Simulation summary

PBEsol gives MgO:Sr (rock salt, 8 Sr_Mg in 16 f.u.) (one quasi-random cell, stress-free) (remark: not checked against measurements) an energy relative to 0.5 rock-salt MgO + 0.5 rock-salt SrO of 373.2 meV per formula unit.